Simulation summary

When ordered K0.5Na0.5LiSe (P4mm, no. 99) (+2% biaxial strain in (001), no Poisson relaxation) is calculated with GW (G₀W₀@PBE), the calculated electronic band gap is 3.52 eV.

When Al8P3As5 (R3m) (+2% biaxial strain in the (0001) plane) is calculated with GFN1-xTB (tight binding), the E_strained − E_unstrained is 7.127 meV/atom and the mean in-plane stress σ∥ (positive = tensile) is 2.566 GPa.

We ran SevenNet-0 (machine-learned potential) on HfNbN2 (P-6m2, no. 187) (keeping the HfMoN2 lattice) (remark: without LO-TO splitting) and found that its ω_max(Γ) is 699 cm-1.

We ran PBE+D3(BJ) on Bi3Te2S (P-3m1) (-0.8% biaxial strain in the (0001) plane) and found that its E_strained − E_unstrained is 0.893 meV/atom and its mean in-plane stress σ∥ (positive = tensile) is -0.571 GPa.

When Zn4SnSiO8 (F-43m) is calculated with PBEsol, the mean atomic volume is 10.8 A^3/atom.

When In3Ga2AlP6 (Cm) (+2.25% biaxial strain in the (001) plane) is calculated with HSE06@PBE, the calculated minimum vertical band gap is 1.698 eV.

We ran r2SCAN on ordered TiTa0.5Nb0.5Co4 (R3m, no. 160) (at 7.5 GPa) and found that its DOS within ~0.4 eV of EF is 1.277 states/eV per atom.

We ran PBEsol on WVS3Te (P3m1) and found that its DOS within ~0.2 eV of EF is 0.462 states/eV per atom, its spin polarisation of the electronic states near the Fermi level is -37.29 % and its maximum atom-resolved spin moment is 0.465 Bohr magnetons.

When an ultrathin sheet of HfSSe is calculated with LDA (remark: doubtful), the conduction band minimum below the vacuum level is 5.30 eV.

When w-indium(III) nitride (-2.25% biaxial strain in (11-20), no Poisson relaxation) is calculated with MACE-MPA-0 (machine-learned potential), the softest optical mode frequency at q = 0 (negative if unstable) is 87.38 cm-1.

We ran r2SCAN on YSc2Ga2N5 (R3m, no. 160) (keeping the YSc2In2N5 lattice) and found that its electron band mass is 0.49 m0.

When BaSrHfSnO6 (P4/nmm) is calculated with PBEsol, the compression modulus is 165 GPa.